Computed values

Crystal	Space group	Case	Method	Remark	net magnetic moment μ [μB/atom]
Co2Ag2AlAs	P3m1	+1.5% axial strain in the [0001] direction	GGA-PBE	doubtful	0.01
NiIrCl6	C2	-	rev-vdW-DF2	-	0.12
VSnTe4	P-3m1	-	r2SCAN meta-GGA	-	0.24
VSnS4	P3m1	on the lattice of VSnSe4	r2SCAN meta-GGA	-	0.17